Calculated properties

With RPBE at r2SCAN's lattice, we obtain for C on O's site next to Si on Hf's site in HfO2 (space group Pca21) (charge +4, at a 4-fold site of O, C1 symmetry) a ⟨d(C–O)⟩ over 2 O neighbors of the defect C of 1.285 Å and a ⟨d(Si–O)⟩ over 2 O neighbors of the defect Si of 1.676 Å.